Calculated properties

Sc3TaB6 (Amm2)
functional: DFT (r2SCAN)
mean atomic volume: 10.8 Å³ per atom

SrMoO₄ (P2₁/c)
functional: r²SCAN+U
relative weight of four-phonon processes in the scattering of heat-conducting phonons at 300 K (r2SCAN+U Boltzmann transport): 27.7 %